Computed values

We ran HSE06 on r²SCAN geometries on an O atom (bonded to 2 Ga and 1 Zn at 1.84 to 1.95 Å) in InGaZnO4 in the amorphous state (no defects, quench #1) (remark: such values missed their lab check; a learned potential made the glass) and found that its ¹⁷O C_Q is 5.26 MHz.